Crystal & Space group & Case & Method & Result \\
\hline
Ta2MoN5 & C2/m & - & DFT-r2SCAN & ΔEf -0.92 eV per atom \\
Sr2Zn2(SO4)3S & P-1 & no spin & DFT-r2SCAN & ΔEf -1.97 eV per atom \\
Co7Sc12B16 & P6/mmm, No. 191 & - & DFT-r2SCAN & average volume per atom 11.6 A^3/atom \\
MgNa2S2 & Ibam, No. 72 & - & DFT-HSE06 & calculated E_gap 3.77 eV \\